First-principles data

crystal	space group	method	result
AgOF2	C2	r2SCAN+rVV10	hole mass (along b) 9.0 m_e
Ce3PuO8	R-3m	r²SCAN	hole mass (in the ab plane) 14 m_e
CsBaFe2Br8	P1	r2SCAN+U+rVV10	hole mass (at 4° from b) 10 m_e
Rb3Ni2PaO6	C2/m	r2SCAN+U	hole mass (at 3° from the normal to the bc plane) 3.0 m_e; hole mass (along b) 3.5 m_e; hole mass (at 3° from c) 7.0 m_e
NaBaAsS3	P21/c	r2SCAN+rVV10	hole mass (along b) 2.6 m_e; hole mass (at 19° from [10−1]) 2.7 m_e; hole mass (at 4° from [101]) 5.1 m_e
InIBr	C2	r2SCAN+rVV10	hole mass (along b) 0.76 m_e; hole mass (at 2° from the normal to the bc plane) 0.80 m_e; hole mass (at 2° from c) 1.9 m_e
Rb6CaCl8	R-3	r2SCAN+rVV10	hole mass (in the ab plane) 11 m_e
CsAgBr2	Cmcm	r2SCAN+rVV10	hole mass (along c) 0.41 m_e; hole mass (along a) 3.1 m_e; hole mass (along b) 21 m_e